Computed values

crystal & symmetry & case & method & remark & highest zone-center phonon [cm-1] \\
\hline
NbZn2Ga & P4/mmm & - & DFT-PBEsol & without LO-TO splitting & 254 \\
La$_{2}$Sn$_{2}$Te & No. 166 & - & PET-OMat-S (machine-learned potential) & without LO-TO splitting & 155 \\
CdScAu$_{2}$Si$_{2}$ & No. 187 & - & DFT-HSE06 & without LO-TO splitting & 333 \\
Pd$_{3}$Cu & No. 221 & - & MACE-MPA-0 (machine-learned potential) & without LO-TO splitting & 210 \\
Na$_{2}$SrPbI$_{6}$ & No. 146 & - & PET-OMat-S (machine-learned potential) & without LO-TO splitting & 129 \\
TiNiCuAl & F-43m & at 12 GPa & EAM (force field) & without LO-TO splitting & 306 \\
thallium(III) phosphate (TlPO$_{4}$) & No. 82 & - & DFT-HSE06 & doubtful: it relaxed to a cell whose proportions differ from the given one's by over 8%; without LO-TO splitting & 1019 \\
rhombohedral perovskite BiAlO$_{3}$ & - & +0.8% biaxial strain in the (11-20) plane & DFT-r2SCAN & without LO-TO splitting & 736 \\